Computed values

[ωB97M-V/C-PCM//B3LYP-D4] aqueous reaction H2O + [BF(OH)2(OSiH3)]⁻ → [BF(OH)3]⁻ + SiH3(OH), undissociated molecules at 1 mol/L in pure water, no explicit solvent (remark: checked against only a few measurements): G(products) − G(reactants) at 25 °C = 9.4 kJ mol⁻¹